Compound	Symmetry	System	Method	Remark	HSE06 ΔE_ads(H) [eV]
PtIn	P6/mmm	(0001) surface, slab: large	the study of adsorption in HSE06 (starting from r2SCAN's structures)	-	-0.63
Ge11Si6	#44	(100) facet	the study of adsorption in HSE06 (starting from r2SCAN's structures)	at this coverage	-0.03
Pt8PTe7	#8	(001) facet	the study of adsorption in HSE06 (starting from r2SCAN's structures)	-	-0.23
Sr2Bi3O6	#44	(010) facet, slab: large	the study of adsorption in HSE06 (starting from r2SCAN's structures)	-	-0.67
MnFe2S4	#82	(001) facet, slab: large	the study of adsorption in HSE06 (starting from r2SCAN's structures)	-	-0.42